DFT results

tetragonal Pt8In (001) (I4/mmm, No. 139), film 7.9 angstroms in thickness by r²SCAN → nearest-neighbor distance averaged over all atoms 2.741 Å, film thickness (nucleus to nucleus) 6.571 Å, shortest nearest-neighbor distance 2.710 Å
monoclinic Sn2PtS6 (C2/m, No. 12), free-standing 2D crystal, thickness of 2 layers by HSE06+D3 → nearest-neighbor distance averaged over all atoms 2.450 Å, vertical height h between the lowest and highest atoms 8.903 Å, mean layer spacing 5.941 Å
monoclinic Sc6N5 (110) (C2/m, No. 12), film 13.6 angstroms in thickness by r²SCAN → nearest-neighbor distance averaged over all atoms 2.132 Å, film thickness (nucleus to nucleus) 12.76 Å, shortest nearest-neighbor distance 2.030 Å
rhombohedral AuCoS2 (10-10) (R-3m, No. 166), film 3.8 angstroms in thickness by GGA-PBEsol → nearest-neighbor distance averaged over all atoms 2.157 Å, film thickness (nucleus to nucleus) 4.161 Å, shortest nearest-neighbor distance 2.056 Å
NiAs-type CoSb (11-20), film 9.6 angstroms in thickness by r²SCAN → nearest-neighbor distance averaged over all atoms 2.501 Å, film thickness (nucleus to nucleus) 7.794 Å, shortest nearest-neighbor distance 2.437 Å
monoclinic MnGeO3 (001), film 10.3 angstroms in thickness by HSE06 (remark: not the ground state) → nearest-neighbor distance averaged over all atoms 1.801 Å, film thickness (nucleus to nucleus) 9.227 Å, shortest nearest-neighbor distance 1.701 Å
trigonal MnIr3Al2 (10-10) (P-3m1, No. 164), film 3.7 angstroms in thickness by GGA-PBEsol → nearest-neighbor distance averaged over all atoms 2.458 Å, film thickness (nucleus to nucleus) 2.573 Å, shortest nearest-neighbor distance 2.399 Å
monoclinic Y2Sc5N7 (100) (C2/m, No. 12), film 10.2 angstroms in thickness by HSE06 → nearest-neighbor distance averaged over all atoms 2.164 Å, film thickness (nucleus to nucleus) 9.614 Å, shortest nearest-neighbor distance 2.109 Å
tetragonal CsAgBr2 (100) (P4/nmm, No. 129), film 10.4 angstroms in thickness by HSE06 → nearest-neighbor distance averaged over all atoms 2.928 Å, film thickness (nucleus to nucleus) 8.368 Å, shortest nearest-neighbor distance 2.614 Å
Sc4IrCoNi2 (R-3m), (11-20) surface, 11.1 Å film by r²SCAN → nearest-neighbor distance averaged over all atoms 2.635 Å, film thickness (nucleus to nucleus) 9.042 Å, shortest nearest-neighbor distance 2.500 Å
tetragonal LaZnPO (101) (P4/nmm, No. 129), film 7.3 angstroms in thickness by HSE06 → nearest-neighbor distance averaged over all atoms 2.332 Å, film thickness (nucleus to nucleus) 6.192 Å, shortest nearest-neighbor distance 2.221 Å
rhombohedral MgAu4Zn2Al (10-10) (R-3m, No. 166), film 5.2 angstroms in thickness by r²SCAN → nearest-neighbor distance averaged over all atoms 2.560 Å, film thickness (nucleus to nucleus) 3.557 Å, shortest nearest-neighbor distance 2.517 Å